First-principles data

| compound | symmetry | system | method | remark | energy per 23-atom cell relative to the spin state with moments of up to 0.3 μB summing to 0 μB [eV] |
|---|---|---|---|---|---|
| ZrN | Fm-3m | unsupported 3.04-nm-thick nanosheet with (111) faces, made, 23 atomic layers, both faces Zr-terminated, in a competing nonmagnetic state | RPBE on rescaled r²SCAN geometries | functionals differ widely on its moments | 0.048 |